First-principles data

The point defect Ir_Pd in atokite (Pd3Sn) (1 in 24) was studied in DFT-r2SCAN, where its ΔE_sub equals 1.2 eV.
vanadium dioxide (VO2) in C2/m, monoclinic was studied in LAK (remark: doubtful: it includes the strain energy of another functional's geometry), where its ΔHf equals -2.7 eV per atom. Experiment gives V2O4 (alpha, P21/c) a formation enthalpy of -1427.2 kJ/mol (298 K).
A neutral Ti-on-Hf antisite in HfTiNi2Cu2In2 in P-4m2 (32-atom cell, from the pure elements) was studied in DFT-HSE06 (remark: doubtful: it includes the strain energy of another functional's geometry), where its energy of formation equals 0.3 eV.
Within DFT (LDA), the Y2CuSe (1 0 0) surface in Cmcm, orthorhombic (15.4 Å film) is found to have an electron work function of 3.2 eV.